Calculated properties

crystal	symmetry	system	method	remark	result
gaseous SiCl3Br	-	name: bromotrichlorosilane	G0W0@ωB97X-D3(BJ)//ωB97X-D3(BJ)	-	IE of occupied level 7, numbered from the top with degenerate levels merged 18.1 eV
Ge-I	-	Si–Ga defect pair (Si_Ge–Ga_Ge), at the measured lattice, charge -1, C3v symmetry, local vibrational mode: the highest of 2, mainly a stretch of Ga-Si	RPBE	-	vibrational wavenumber in the harmonic approximation using a cell with 64 sites and a single k point 395 cm-1
amorphous In2O3	-	O atom (bonded to 3 In; 3.85 Å from the defect) at an O vacancy holding one H (charge -1; as H on metal; the missing O was bonded to 3 In; nearest metals In at 1.7 Å, In at 1.9 Å, In at 2.2 Å, In at 3.3 Å and In at 3.7 Å)	HSE06 on r2SCAN geometries	such values missed their lab check; a learned potential made the glass; the structure isn't a minimum in HSE06; it may ionize in a larger cell; metals trap two of the electrons, and in HSE06 such forms are almost never as stable as charge +1	¹⁷O quadrupole coupling C_Q (eQV_zz/h) 5.01 MHz
near-interface interstitial H atom in the pseudomorphic Al0.5Ga0.5N-on-GaN(0001) stack	-	5.3 Å inside GaN from interface 1, where its (0001) Ga face meets Al0.5Ga0.5N, bonds to 1 N in charge state +1 and to 3 Ga in charge state -1	DFT-HSE06	one site in one model; a metastable level; this method missed its lab check	0/-1 trap level above the GaN valence band edge 2.03 eV; depth of the (0/-1) level below the GaN conduction band minimum 1.18 eV; depth of the (0/-1) level below the Al0.5Ga0.5N conduction band minimum 1.66 eV
rutile TiO2	P42/mnm	Pd on Ti's site, charge +2, spin 1, about Cs symmetry, nucleus: O with 3 Ti at 1.91 to 2.04 Å, 2.76 Å from the atom with the most spin, mean of 4 alike	DFT-HSE06	a lower, rearranged state exists	p-projected spin magnetization within the atom's PAW sphere 0.018 electrons
polar orthorhombic Pca2₁ HfO2 with an O vacancy at the 180° domain wall on (010)	-	with the tetragonal pattern reversed and the polar layers in register, which is locally Pbca, at -2% biaxial strain across the polar axis, charge +2, defect at (0.25, 0.75, 0.25) of the non-polar parent's cell, 3-fold O site, one defect per 52 Å² of wall, wall moving with oxygen crossing the cation plane	LDA on r2SCAN+rVV10 geometries	not checked against measurements	Eb of the pristine domain wall (same wall area) 0.775 eV
hydroxylated wurtzite ZnO(0001), with 5.6 bridging OH per nm²	-	O atom (in C3H9O3Sn; bonded to C and Sn; one of 2 alike) of the adsorbed product of the step O-H* + Sn(OMe)4 → O-Sn(OMe)3* + MeOH, coverage 0.92 per nm²	r2SCAN+rVV10	the slab has an unscreened polarization field; the product may have lower forms	O-C bond distance 1.40 angstrom; O-Sn bond distance 2.04 angstrom; z − z(top heavy atom of the adsorbate-free surface) 1.7 angstrom
α-cristobalite SiO2(101) with a single-silanol density of 4.9 nm⁻²	-	band of the bend of OH bonded to Si (one mode per cell) at the reacting site before the step O-HfCl(OH)2* + H2O → O-Hf(OH)3* + HCl (earlier: HfCl4 binds at O-H and loses Cl as HCl, then H2O replaces the grafted group's Cl with OH, releasing HCl (twice)), lateral cell size 1.6 nm²	r2SCAN+rVV10	not checked against measurements	integrated IR absorption intensity per cell, polarised along the surface normal 83 km/mol
TaN	Fm-3m	unsupported Ø 0.65 nm nanowire with [111] axial orientation, made, 24 atoms per unit cell, composition Ta12N12	DFT-r2SCAN	not checked against measurements; partly reconstructed from the ideal cut; magnetic here, unlike the bulk, perhaps spuriously	per-atom excess energy E_exc vs. bulk (0 K) 0.835 eV atom⁻¹; surface excess energy based on nominal area at 0 K 2.05 J/m^2
wurtzite-type ZnO containing Y at 4.17% of cation sites and charge-balancing cation vacancies at 2.08% of cation sites	-	0 GPa, one Zn45Y2O48 quasirandom supercell, spatially uniform +P to −P switching through P6_3/mmc	r2SCAN+rVV10	not checked against measurements; includes an atom's hop to another site	activation barrier for ferroelectric switching 111.0 meV per formula unit; total energy change on polarization reversal with the dopant configuration frozen 2.5 meV per formula unit
amorphous In-Ga-O with In:Ga = 2:1	-	In atom (bonded to 6 O and 1 H; to 6 O without the defect; 2.13 Å from the defect) at interstitial H (charge -1; as H on metal; nearest metals In at 1.8 Å, In at 2.0 Å, In at 2.1 Å, Ga at 3.2 Å and In at 3.5 Å)	LAK on r2SCAN geometries	such values missed their lab check, which had only other elements; a learned potential made the glass; usually not the lowest form at this charge	¹¹⁵In NMR quadrupolar coupling parameter C_Q -221 MHz
[MoO2(C2HO4)2(C2O4)]2- in aqueous media	-	distorted octahedral, singlet, ligand bound by 4 carboxyl O, protonated at carboxyl O ×2; ligand, in any protonation state: oxalate	ωB97M-V/SMD//B3LYP-D4 with no outer waters	-	IAO-derived charge on the molybdenum atom 1.86 e; q_IAO(C2O4 ligand) -1.35 e; mean q_IAO per C2HO4 ligand -0.70 e; mean q_IAO per oxo ligand -0.55 e; intrinsic atomic orbital (IAO) charge of the most positive hydrogen 0.433 e
zinc-blende GaP	F-43m	Cr on Ga's site, charge -2, spin 5/2, about Td symmetry, nucleus: P with 3 Ga at 2.31 Å and 1 Cr at 2.40 Å, 2.4 Å from the atom with the most spin, mean of 4 alike	DFT-HSE06	the isotropic part lacks core polarization	smallest-magnitude principal value of the ³¹P hyperfine tensor -39.3 MHz; middle principal phosphorus-31 HFC value by magnitude -39.3 MHz; ³¹P HFC Azz (principal value of largest magnitude) -42.5 MHz
amorphous Ga-Zn-O with Ga:Zn = 1:1	-	Zn atom (bonded to 4 O at 1.95 to 2.11 Å), pristine structure from quench run 6	DFT-r2SCAN	such values missed their lab check; a learned potential made the glass	zinc-67 quadrupolar coupling C_Q 35.1 MHz; η (EFG) 0.08
(111)-oriented SrF2 surface	-	ligand transfer F* + Hacac → acac* + HF, which hands acac to a top Sr atom (originally bonded to 7 F), lateral cell area of 1.29 nm²	ωB97M-V//r2SCAN+rVV10	r2SCAN+rVV10 missed its lab check on barriers; a lower path may exist; the saddle may be that of another motion	intrinsic barrier from the adsorbed state 0.93 eV; saddle-point energy relative to the separated reactants 0.02 eV; backward barrier from the adsorbed product state 0.11 eV; highest overall barrier between any state and a later state, with the desorption step counted 1.24 eV
ordered Ga0.25Al0.75P	P-43m	Ba-on-Al substitution (Ba_Al), atomically ordered alloy	DD-RSH-CAM	-	minimum Ba–P interatomic distance in charge state -1 2.87 angstrom; off-center displacement of Ba (charge state -1) 0.37 angstrom
protolytic ligand substitution of TiBr4(g) with CH3C(O)OH(g) that produces Ti(CH3C(O)O)Br3(g) and releases HBr(g)	-	-	PW6B95-D3(BJ)//ωB97X-D3(BJ)	the same calculation in ωB97M-V missed its lab check on transition metals' reaction enthalpies	enthalpy of reaction at 298 K 10.7 kJ/mol
(001)-oriented polar orthorhombic Hf0.5Zr0.5O2 (space group Pca2_1) between short-circuited (110)-oriented tungsten electrodes	-	8 cation planes thick, ordered alloy, bcc W strained to fit the film, single domain, polarization counted from cubic fluorite, with Ga in place of all the outermost cations and 1/2 O removed for each outermost cation at its top interface, polarized away from the top interface, at the interface that the polarization points away from	r2SCAN+rVV10	not checked against measurements; an interface reacted; the film reconstructed here	interlayer spacing between the last cation layer of the film and the first electrode layer 2.64 angstrom; intralayer buckling of the electrode's 1st layer 0.38 angstrom; electrode Bader charge (half nearest the interface) 4.33 e/nm²; average Bader charge per O atom in the film's outermost O layer -1.15 e; largest outward offset of the film's O from its terminal cation layer 1.51 angstrom
adsorbate-free α-Al2O3(1-102)	-	ordered monolayer of the phosphonic acid C4H11O3P (R-PO(OH)2 → RPO3H* + H*, R = butyl, H* on a surface anion), surface density 4.11 molecules per nm², 1 in each cell	r2SCAN+rVV10 on rev-vdW-DF2 geometries	not checked against measurements	energy change per molecule on reaction of the gas with the uncoated surface (negative if energy is released) -4.59 eV
amorphous In-Zn-O with In:Zn = 1:2	-	Zn atom (bonded to 4 O; 3.92 Å from the defect) at an O vacancy with two H 4.1 and 4.2 Å away (charge 0; as two H on metals; the missing O was bonded to 4 In; the metals nearest to the vacant site are In at 2.3 Å, In at 2.6 Å, In at 2.6 Å, In at 2.8 Å and Zn at 3.0 Å)	DFT-r2SCAN	not checked against measurements; a learned potential made the glass; with the core hole its sign may differ	initial-state Zn 1s core-level shift (CLS) from the mean Zn binding energy in the defect-free film 0.04 eV; initial-state Zn 1s core-level binding energy shift relative to the same atom in the defect-free structure -0.22 eV
Ni3Si	Pm-3m	Ga-on-Ni substitution (Ga_Ni)	DFT-r2SCAN	-	net Bader charge of gallium 0.40 e; atomic magnetic moment of gallium 0 μB; Ω_rel 3.9 Å^3; minimum Ga-Ni distance 2.42 angstrom; minimum Ga-Si distance 2.61 angstrom
the reaction Co(acac)3* → Co(CH3C(O)CHC(CH2)O)(acac)2* + H* on Si-terminated CoSi2(111) precovered with 4.0 CH3 per nm²	-	1.49 nm² cell, acac: acetylacetonate	RPBE//rev-vdW-DF2	it binds differently on the clean surface	ΔEa,app (covered − clean), with gas-phase reference states 0.06 eV
the aqueous cleavage of the Ge-Si bond of GeH2(SiH3)-SiH3 (a cluster model of SiGe) by water	-	no further explicit waters, etchant at 1 mol/L, direct path with no adduct	ωB97M-V/SMD//B3LYP-D4	this method missed its lab check	electronic energy of the pre-reaction complex with respect to the separated reactants -9.7 kJ/mol; E_rel(TS) vs. separated reactants, Ge-O forming, Ge-Si breaking, H transferred 187.2 kJ/mol; electronic energy of the post-reaction complex with respect to the separated reactants 2.6 kJ/mol
reaction Zr(C2H5)Cp2Cl* + H* → ZrCp2Cl* + C2H6* on Al-terminated D023-ZrAl3(110)	-	-	RPBE//rev-vdW-DF2	a lower minimum lies just before the saddle	activation barrier with respect to the separately adsorbed reactants 1.04 eV